DFT results

compound & symmetry & system & functional & remark & result \\
\hline
skutterudite LaPt4Ge12(211) & - & Ge-terminated, with Ge and Ge beneath & r2SCAN & - & work function 4.68 eV \\
ordered Mg0.8Zn0.2O & C2/m, monoclinic & Al dopant on a Zn site, under the most favorable growth conditions for the defect & r²SCAN with HSE06 band edges & - & formation energy with Fermi level in mid gap -0.03 eV \\
ordered ferroelectric Hf0.5Zr0.5O2 & - & interstitial He diffusion, charge state 0 & CCSD(T) embedded in RPA+ & this method missed its lab check & migration barrier (within the (0 1 0) plane) 1.40 eV \\
zircon-type hafnium silicate & I41/amd, tetragonal & interstitial Ni diffusion, charge state +2, unpaired electrons: 2 & r2SCAN & - & migration barrier (along [0 0 1]) 0.81 eV; upper bound on the migration barrier (in all three dimensions) 2.51 eV \\